Simulation summary

Within DFT (PBE), the point defect P<sub>Si</sub> (site 5 of 5) in SnSi<sub>5</sub>C<sub>6</sub> (P3m1) (1 in 15) (remark: doubtful) is found to have a net spin moment of the cell of 0.250 μB and a largest spin moment on one atom of 0.011 μB. Within DFT (PBE), the (110) surface of zinc-blende InP (F-43m) (8.3 Å film) is found to have a calculated band gap of 1.35 eV. When bulk InP (F-43m) is measured, the band gap is 1.35 eV (300 K). The (100) facet of Mn<sub>2</sub>SiGe (P2<sub>1</sub>) (13.7 Å film) was studied in DFT (PBEsol), where its net magnetic moment equals 0.70 μB/atom. Within DFT (PBE), MnZnAl<sub>4</sub>Te<sub>8</sub> (P1) is found to have a largest spin moment on one atom of 4.015 μB. A neutral Li vacancy (next to 8 Li) in Li3Ag (Fm-3m) (32-atom cell) was studied in vdW-DF-cx, where its density of states within about 0.4 eV of the Fermi level equals 0.365 states/eV per atom. The (001) facet of ullmannite NiSbS (5.9 Å film) was studied in DFT (LDA) (remark: doubtful: it includes the strain energy of another functional's geometry), where its surface energy equals 0.86 J/m2. Within DFT (PBEsol), otavite (CdCO<sub>3</sub>) (R-3c) is found to have a mean electron effective mass of 0.58 m_e. Within DFT (r2SCAN), the point defect N<sub>O</sub> in CsO (Immm) (1 in 16) is found to have a substitution energy of 2.82 eV. Within DFT (PBEsol), the (001) facet of Co (Fm-3m) (3.5 Å film) is found to have a mean distance to the nearest neighbour of 2.335 Å, a distance between the film's outermost nuclei of 1.563 Å and a shortest distance between two atoms of 2.335 Å. Within PET-OMat-S (machine-learned potential), the point defect Fe<sub>Mo</sub> (site 2 of 2) in WMo<sub>3</sub>S<sub>8</sub> (Imm2) (1 in 6) (remark: doubtful: it includes the strain energy of another functional's geometry) is found to have a substitution energy of 2.42 eV. A neutral Mg vacancy (site 3 of 3) in MgZnO2 (P3m1) (36-atom cell) was studied in DFT (LDA) (remark: doubtful: the moment doesn't fit the electron count, so bands are partly filled on this k-mesh), where its calculated widest gap near the Fermi level equals 1.771 eV and its calculated gap between filled and empty levels equals 0.000 eV. Experimentally, Mg0.5Zn0.5O (alloy) has a band gap of 4.5 eV (film). The (11-20) facet of BeCdZnSe<sub>3</sub> (P3m1) (7.9 Å film) was studied in DFT (r2SCAN), where its ionization energy equals 6.07 eV. TaNbN<sub>2</sub> (P-6m2) was studied in DFT (PBE), where its formation energy equals -1.10 eV/atom. Within DFT (r2SCAN), the point defect Zn<sub>Al</sub> (next to 4 N) in Ga<sub>4</sub>Al<sub>2</sub>N<sub>5</sub>P (P3m1) (1 in 8) is found to have a density of states within about 0.4 eV of the Fermi level of 0.035 states/eV per atom. Within DFT (PBEsol), CoNiB<sub>2</sub> (Amm2) is found to have a lattice constant a of 2.974 Å, a lattice constant b of 2.873 Å, a lattice constant c of 7.213 Å, a density of 7.501 g/cm³, a mean distance to the nearest neighbour of 1.932 Å and a shortest distance between two atoms of 1.806 Å. Within DFT (PBE), the (11-20) surface of EuGe2 (P6/mmm) (4.4 Å film) is found to have a surface energy of 0.68 J/m2. Hf3Zr3N4O6 (Cm) was studied in DFT (PBE), where its static dielectric constant equals 19.7. Within PBE+D3(BJ), a sheet of CdCl₄Mg (#12) (thickness 1 layer) is found to have a cleavage energy of 0.19 J/m2. Within DFT (PBE), the point defect Ga<sub>Zn</sub> (site 1 of 2) in 4H-ZnS (25% Ga) is found to have a calculated widest gap near the Fermi level of 0.921 eV and a calculated gap between filled and empty levels of 0.000 eV. Experiment gives undoped ZnS (4H, P63mc) a band gap of 3.85 eV. Within rev-vdW-DF2, the point defect Br<sub>Te</sub> (next to 3 Ge and 3 In) in GeIn<sub>2</sub>Te<sub>4</sub> (R3m) (6.25% Br) (remark: doubtful: the average over energy may be far from the value at the Fermi level itself, and can even change the other way) is found to have a density of states within about 0.4 eV of the Fermi level of 0.294 states/eV per atom. Within DFT (r2SCAN), the point defect Mn<sub>B</sub> in GaBNP (Pmn2<sub>1</sub>) (1 in 8) is found to have a net spin moment of the cell of 4 μB. Within PBE+D3(BJ), SnPtS4 (C2/m) is found to have a volume of 20.4 Å³/atom. BiSI (Pnma) was studied in AM05, where its calculated widest gap near the Fermi level equals 1.831 eV and its calculated gap between filled and empty levels equals 1.831 eV. Experiment gives it an optical gap of 1.58 eV (light polarised E perpendicular to c). Within PBE+D3(BJ), a two-dimensional structure of ZrMo<sub>2</sub>S<sub>6</sub> (Cm) (2 layers) is found to have a work function of 5.99 eV. Within r2SCAN+D3(BJ), the point defect Sb<sub>S</sub> (site 2 of 3) in Cd<sub>4</sub>S<sub>3</sub>Te (P3m1) (1 in 12) (remark: doubtful: the moment doesn't fit the electron count, so bands are partly filled on this k-mesh) is found to have a net spin moment of the cell of 0.546 μB and a largest spin moment on one atom of 0.094 μB. The (11-20) facet of FeMo<sub>2</sub> (P-3m1) (4.3 Å film) was studied in DFT (PBEsol), where its mean distance to the nearest neighbour equals 2.499 Å, its distance between the film's outermost nuclei equals 2.073 Å and its shortest distance between two atoms equals 2.491 Å. Within HSE06@PBE, the (110) surface of zinc-blende SnC (F-43m) (5.3 Å film, hydrogen-capped) is found to have an ionization energy of 5.15 eV. Pb2Ge2TeSe3 (Cm) was studied in PET-MAD-S 1.6 (machine-learned potential), where its transverse speed of sound in a polycrystal equals 1.239 km/s and its elastic Debye temperature equals 133.3 K. Bi4Sb4S6Te3Se3 (Pm) was studied in PBE+D3(BJ) (remark: doubtful: the gap is so narrow that the bands may be inverted), where its hole mass (harmonic mean over directions) equals 0.827 m_e. A thin (010)-oriented layer of V<sub>2</sub>O<sub>5</sub> (about 12 Å thick, with S for the outermost O) was studied in DFT (PBEsol), where its ionization energy equals 6.68 eV. The point defect Sb<sub>Te</sub> (3-fold site) in a sheet of GeBi<sub>2</sub>Te<sub>4</sub> (1 in 16) was studied in DFT (LDA) (remark: doubtful), where its work function equals 5.42 eV. Within DFT (PBEsol), the (101) facet of Sc<sub>2</sub>BiO<sub>4</sub>Br (P4/mmm) (10.8 Å film) is found to have a mean distance to the nearest neighbour of 2.117 Å, a distance between the film's outermost nuclei of 9.941 Å and a shortest distance between two atoms of 1.911 Å.